Pt3Ti3Ta2 [Cmmm]; rVV10 (remark: doubtful: it includes the strain energy of another functional's geometry); formation energy per atom -0.56 eV per atom
BiIn4Te3 [I4/mmm], Te-site I (site 1 of 2), 1-in-12 replacement; MS-PBEl; D(E) averaged from about 0.4 eV below to about 0.4 eV above E_F 0.382 states/eV per atom
Ag2HgSnSe2Te2 [Fmm2], Cd substituting for Hg, 1 in 4; r2SCAN; substitution energy E_sub -0.83 eV
Al3Fe2 [I4/mmm], neutral Fe vacancy, supercell size: 25 atoms, chemical potential limit: Fe-rich; TPSS (remark: doubtful: it includes the strain energy of another functional's geometry); defect formation enthalpy ΔH_f 1.55 eV
D022 vanadium trialuminide, Al-site Pt (site 1 of 2), 1-in-27 replacement; HSE06; D(E) averaged from about 0.4 eV below to about 0.4 eV above E_F 0.338 states/eV per atom
Ru3Ir [Imm2], (100) surface, 5.4 Å film; r2SCAN; D(E) averaged from about 0.2 eV below to about 0.2 eV above E_F 1.394 states/eV per atom
zinc-blende ZnS [F-43m], Rh substituting for Zn, 12.5% Rh; PBEsol+SOC (remark: doubtful: the moment doesn't fit the electron count, so bands are partly filled on this k-mesh); total magnetic moment per cell 1.435 μ_B; maximum atom-resolved spin moment 0.847 μ_B; maximum on-site orbital magnetic moment (absolute value) 0.142 μ_B
Ga2Na2GeS6 [Fdd2], neutral native Na interstitial, vs. pure elements, 44 atoms/cell; HSE06; defect formation enthalpy ΔH_f 0.09 eV
In3AsSSe2 (100) [Pmn2_1], 4.1 Å thick layer; PBEsol; calculated band gap 1.79 eV
RuB2 [Pmmn], Sb substituting for Ru, 1 in 8; PBEsol; D(E) averaged from about 0.4 eV below to about 0.4 eV above E_F 0.327 states/eV per atom
GaInSe3 [Cmc21]; SevenNet-0+D3(BJ) (machine-learned potential); formation energy per atom -0.56 eV per atom
Mg2Ge3O8 [P6_3mc], neutral Mg vacancy (6-fold site), 26-site supercell; HSE06; calculated maximum gap around the Fermi energy 3.252 eV; calculated energy gap between occupied and unoccupied states 0.037 eV; total magnetic moment per cell 2 μ_B; maximum atom-resolved spin moment 0.404 μ_B
V2NiF12 [P-1], 2D slab, 1L; rVV10; formation energy per atom -2.62 eV per atom
Al4CuAg3La2 [P-4m2]; vdW-DF; D(E) averaged from about 0.4 eV below to about 0.4 eV above E_F 0.660 states/eV per atom
Cr3N2 [C2/m], C substituting for N (site 2 of 3), 1 in 18; MS0; D(E) averaged from about 0.4 eV below to about 0.4 eV above E_F 0.722 states/eV per atom
TiMgLi2O4 (100) [I-4m2], 6.0 Å thick layer; r²SCAN+D3(BJ)-ATM; IP 5.78 eV
Mn4CaGe6 (001) [I-42m], 13.1 Å thick layer; vdW-DF-C09; D(E) averaged from about 0.2 eV below to about 0.2 eV above E_F 0.513 states/eV per atom; spin polarization near the Fermi level -49.14 %; maximum atom-resolved spin moment 2.206 μ_B
InAuCa [Pnma], In-site Pb, Pb doping level: 12.5%; LDA; D(E) averaged from about 0.4 eV below to about 0.4 eV above E_F 0.470 states/eV per atom
AlAgCo2 (11-20) [P-6m2], 4.0 Å thick layer; r2SCAN; D(E) averaged from about 0.2 eV below to about 0.2 eV above E_F 0.471 states/eV per atom; maximum atom-resolved spin moment 1.915 μ_B
Ni3Ta [Pm-3n], neutral Ta vacancy, 32-site supercell; r2SCAN; D(E) averaged from about 0.4 eV below to about 0.4 eV above E_F 0.902 states/eV per atom
monoclinic lanthanum tantalate [P2_1/c], Ta-site Sn, 1-in-4 replacement; HSE06 (remark: doubtful: it includes the strain energy of another functional's geometry); substitution energy E_sub 7.82 eV
Al2Cu3Ti (10-10) [P6_3/mmc], 7.1 Å thick layer; PBEsol; work function Φ 4.41 eV
InPd7Sb2 (100) [I4/mmm], 6.0 Å thick layer; HSE06; work function Φ 4.43 eV
SrAgP [P63/mmc], Cs substituting for Sr, 1 in 18; vdW-DF-cx; calculated maximum gap around the Fermi energy 0.294 eV; calculated energy gap between occupied and unoccupied states 0.000 eV
Hg4MgSe5 (100) [I-4m2], 6.5 Å thick layer; HSE06; conduction band minimum below the vacuum level 4.32 eV
HgCd5S3Se3 [Cm], neutral native S interstitial, vs. pure elements, 36 atoms/cell; PBEsol; defect formation enthalpy ΔH_f 1.12 eV
rutile-type ruthenium dioxide, Ru-site P, 1-in-8 replacement; r2SCAN; unit-cell parameter a 4.454 Å; unit-cell parameter c 3.034 Å; mean dopant–neighbour distance over the 6 closest atoms 1.743 Å; lattice volume change on a per-atom basis -3.467 %
KSnF3 [R-3], (10-11) surface, 16.0 Å film; LDA (remark: doubtful: it includes the strain energy of another functional's geometry); surface energy σ 0.46 J m⁻²
Al6Cu5Rh [Cmmm]; PET-OMat-S (machine-learned potential); lowest optical phonon frequency at Γ (imaginary shown as negative) 23.36 cm-1
chalcopyrite-type CuPN2; DSH; calculated maximum gap around the Fermi energy 4.141 eV; calculated energy gap between occupied and unoccupied states 4.141 eV
MnKRb2F6 [I4/m], neutral F vacancy (4-fold site), vs. pure elements, 30 atoms/cell; HSE06 (remark: doubtful: it includes the strain energy of another functional's geometry); defect formation enthalpy ΔH_f 3.63 eV
La2Sc2BiSb [I4mm]; HSEsol; D(E) averaged from about 0.4 eV below to about 0.4 eV above E_F 0.946 states/eV per atom